Calculated properties

InAl3O6 (Cm); DFT (PBE); conduction-band effective mass 0.34 m₀
thortveitite-type Cd₂As₂O₇; DFT (PBE); arithmetic mean of the Voigt and Reuss shear moduli 30.57 GPa; Young's modulus (Voigt–Reuss–Hill average) 82.41 GPa; νH 0.348; vL (polycrystal) 5.060 km/s; transverse wave speed cT in a polycrystalline solid 2.445 km/s; θD from the mean sound velocity 336.6 K
Mg₆ZnS₇ (R3̄m, rhombohedral), biaxially strained by -2.25% in the (0001) plane; DFT (PBE); strain energy per atom 9.743 meV/atom; average in-plane stress (tensile positive) -4.057 GPa
MnBr₂ (P3̄m1, trigonal); LAK (remark: not the ground state); largest atomic spin magnetic moment 4.522 μB [measured: ordered moment = 5 μB (CdI2 type, for Mn)]